Rh(C2H4)2(acetylacetonate) adsorbed on the Rh(211) surface pre-covered by 4.5 Si atoms per nm², 1.78 nm² cell, acac: acetylacetonate by optB88-vdW//rev-vdW-DF2 (remark: the same calculation in rev-vdW-DF2 missed its lab check on clean surfaces) -> adsorption energy E_ads (negative = bound) -2.90 eV
N(CH3)2-precovered Mo(321) (3.6 N(CH3)2 per nm²) with adsorbed H2, 1.11 nm² cell by r2SCAN+rVV10//rev-vdW-DF2 (remark: the same calculation in rev-vdW-DF2 missed its lab check on clean surfaces; an adsorbed state may be short-lived; it may split as it lands) -> adsorption energy E_ads (negative = bound) -0.43 eV, E_ads − E_ads(clean surface), positive if weaker 0.14 eV
octafluorocyclobutane adsorbed on bare monoclinic HfO2(001), coverage 0.95 per nm², intact by RPBE-D3//r2SCAN+rVV10 (remark: not checked against measurements; the surface is metastable, as it has a lower form; a bond of the surface opens) -> adsorption energy (negative if bound) -0.18 eV
NH3(ad) on a Ru(10-15) slab preloaded with 1.8 acac ligands per nm², 1.69 nm² cell, acac: acetylacetonate by rev-vdW-DF2 (remark: this method missed its lab check on clean surfaces) -> adsorption energy E_ads (negative = bound) -1.68 eV
BF3 on the GaN(0001) surface with 3/4 ML NH2 and 1/4 ML NH3 on the top Ga atoms, coverage 0.95 per nm², intact by r2SCAN+rVV10 (remark: not checked against measurements; the slab has an unscreened polarization field) -> adsorption energy (negative if bound) -1.22 eV
MoBr4 on the Si-terminated (110) surface of Mo3Si precovered with 7.4 Br/nm², 1.35 nm² cell by rev-vdW-DF2 (remark: this method missed its lab check on clean surfaces) -> adsorption energy E_ads (negative = bound) -0.44 eV
HNMe2 adsorbed on α-cristobalite SiO2(101) with 4.9 Cl per nm², coverage 0.61 per nm², intact by r2SCAN+rVV10 (remark: not checked against measurements) -> adsorption energy (negative if bound) -0.34 eV
TiF4 surface species on the silicon termination of C54-TiSi2(111) with CH3 preadsorbed at an areal density of 8.8 nm⁻², 1.36 nm² cell by r2SCAN+rVV10//rev-vdW-DF2 (remark: the same calculation in rev-vdW-DF2 missed its lab check on clean surfaces; the surface itself rearranges; may include a further rebuilding of the surface) -> adsorption energy E_ads (negative = bound) -0.35 eV, E_ads − E_ads(clean surface), positive if weaker -0.06 eV
Co(iPr-amd)2 adsorbed on Co/Si-terminated CoSi(100) precovered with 10.2 H per nm², 1.56 nm² cell, iPr-amd: N,N'-diisopropylacetamidinate by rev-vdW-DF2 (remark: this method missed its lab check on clean surfaces; close to its periodic image, so may depend on the cell's size) -> adsorption energy E_ads (negative = bound) -2.39 eV, E_ads − E_ads(clean surface), positive if weaker 1.97 eV
atomic I adsorbed on Si-terminated CoSi2(111) precovered with 1.3 iPr-amd per nm², 1.49 nm² cell, iPr-amd: N,N'-diisopropylacetamidinate by optB88-vdW//rev-vdW-DF2 (remark: the same calculation in rev-vdW-DF2 missed its lab check on clean surfaces) -> adsorption energy E_ads (negative = bound) -2.55 eV
SiMe3Cl adsorbed on β-Si3N4(0001) with 6.0 Si-H and 6.0 NH per nm², coverage 0.67 per nm², intact by HSE06-D3//r2SCAN+rVV10 (remark: not checked against measurements) -> adsorption energy (negative if bound) -0.61 eV
AlH3(N(CH3)3) adsorbed on Ir(111) precovered with 1.9 hfac per nm², 1.61 nm² cell, hfac: hexafluoroacetylacetonate by RPBE//rev-vdW-DF2 (remark: the same calculation in rev-vdW-DF2 missed its lab check on clean surfaces; it may split as it lands) -> adsorption energy E_ads (negative = bound) -3.08 eV